Within r2SCAN+SOC, intermetallic W₅NbAl₂ (P4̄m2) is found to have a DOS within ~0.2 eV of E_F of 0.294 states/eV per atom.
intermetallic WTiRu₆ (P6̄m2) was studied in r2SCAN meta-GGA, where its DOS within ~0.2 eV of E_F equals 1.150 states/eV per atom.
intermetallic TaW₂Mo₃ (P4/mmm) was studied in WC, where its DOS within ~0.2 eV of E_F equals 0.493 states/eV per atom.
Within r2SCAN+SOC, Al₅P₂As₂Bi (R3m) (-0.5% isotropic strain within the (0001) plane) is found to have a DOS within ~0.2 eV of E_F of 0.068 states/eV per atom.
Within HISS, TlIrTe₂ (thallium iridium telluride) (P3̄m1) is found to have a DOS within ~0.2 eV of E_F of 0.120 states/eV per atom, a modulus of rigidity (Hill average) of 29.09 GPa, a Young's modulus E in the Hill approximation of 74.98 GPa, an elastic constant C11 of 123.8 GPa, an elastic constant C12 of 48.38 GPa and an elastic constant C13 of 34.01 GPa.
rock-salt ScSe (Fm-3m) was studied in HSE06 hybrid DFT, where its DOS within ~0.2 eV of E_F equals 0.501 states/eV per atom and its mean Fermi speed equals 8.070 10⁵ m/s.
Within MS-B86bl, intermetallic Nb₂Pd (P4/nmm) (external pressure of 2 GPa) is found to have a DOS within ~0.2 eV of E_F of 0.800 states/eV per atom.
BaPdZn₂Si (barium palladium zinc silicide) (I4mm) was studied in DFT (PBEsol), where its DOS within ~0.2 eV of E_F equals 0.463 states/eV per atom, its modulus of rigidity (Hill average) equals 26.58 GPa, its Young's modulus E in the Hill approximation equals 71.19 GPa, its elastic constant C11 equals 118.8 GPa, its elastic constant C12 equals 30.66 GPa and its elastic constant C13 equals 64.52 GPa.
intermetallic Cu₄Al (Cmmm) was studied in DFT (PBEsol), where its DOS within ~0.2 eV of E_F equals 0.319 states/eV per atom, its direction-averaged Drude plasma frequency equals 7.708 eV and its directionally averaged resistivity–mean free path product equals 8.204 10⁻¹⁶ Ω m².
Within HSE06 hybrid DFT, HfRuRhIn (F-43m) is found to have a DOS within ~0.2 eV of E_F of 0.080 states/eV per atom.
Within DFT (PBEsol), intermetallic TaAgGa₂ (P4/mmm) is found to have a DOS within ~0.2 eV of E_F of 0.297 states/eV per atom, a modulus of rigidity (Hill average) of 57.42 GPa, a Young's modulus E in the Hill approximation of 152.6 GPa, an elastic constant C11 of 203.2 GPa, an elastic constant C12 of 129.9 GPa and an elastic constant C13 of 115.0 GPa.
Cd3SnSe2Te2 (Fmm2) was studied in DFT (PBEsol), where its DOS within ~0.2 eV of E_F equals 0.194 states/eV per atom.